Computed values

Q: What does r2SCAN meta-GGA give for Cd5MgTe6 (#12)?
A: The average distance from the Mg site to its 2 nearest neighbors is 2.998 Å.